DFT results

Calculations on Ti5Si3C [P63/mcm] (+1% biaxial strain in the (0001) plane) with CHGNet 0.3.0 (machine-learned potential) yield a strain energy of 2.052 meV/atom and a ⟨σ_∥⟩ (tension positive) of 2.329 GPa. With SevenNet-0 (machine-learned potential), we obtain for VMo3Ge4Si4 [Imm2, no. 44] ((001)-plane biaxial strain: +2.4%) a strain energy of 13.76 meV/atom and a ⟨σ_∥⟩ (tension positive) of 6.243 GPa. With DFT (PBE), we obtain for a two-dimensional crystal of SnSb2Te4 (biaxially strained in plane by +1.2%) a strain energy of 1.604 meV/atom and a mean in-plane 2D stress (positive = tensile) of 1.107 N/m. With DFT (PBE), we obtain for Ag3Cu3Sn2 [Pm] (+1% uniaxial strain along [100]) a strain energy of 0.216 meV/atom and a uniaxial stress (+ tensile, − compressive) of 0.441 GPa. Calculations on GaAl3N4 [Pm, no. 6] (+2.4% [100] uniaxial strain) with DFT (PBEsol) yield a strain energy of 5.822 meV/atom and a uniaxial stress (+ tensile, − compressive) of 7.396 GPa. Calculations on HfZr2NbO8 [P-4m2, no. 115] ((110)-plane biaxial strain: +1.5%) with DFT (PBEsol) yield a strain energy of 5.553 meV/atom and a ⟨σ_∥⟩ (tension positive) of 5.581 GPa. With GFN1-xTB (tight binding), we obtain for InP ([110]–[001] shear strain: +1.2%) a strain energy of 0.397 meV/atom and a shearing stress (τ) of 0.399 GPa. With DFT (PBEsol), we obtain for HfSnSi2O8 [I-4m2, no. 119] ((110)-plane biaxial strain: +2%) a strain energy of 8.228 meV/atom and a ⟨σ_∥⟩ (tension positive) of 6.068 GPa.